1. Mg2CoWO6 [R3], silver substitutional on magnesium (site 1 of 2), 1 in 8: HSE06 (remark: doubtful: the run may have ended in a false, metastable or unconverged electronic or spin state) computed largest spacing between adjacent energy levels near the Fermi level 1.938 eV, computed energy separation between the highest filled and lowest empty states 1.938 eV, cell spin magnetic moment 9 μB, maximum spin magnetic moment on a single atom 2.703 μB